Simulation summary

We ran DFT-r2SCAN on the H-decorated V_O near the interface between the (001) face of monoclinic HfO₂ and amorphous SiO₂ (defect depth 5.9 Å from interface 1, host m-HfO₂) (remark: one site in one model; a metastable level in HSE06; includes a wider rearrangement of the stack; its depth differs with its charge; the same calculation in HSE06 missed its lab check) and found that its (0/-1) charge transition level above the VBM of monoclinic HfO₂ is 4.37 eV.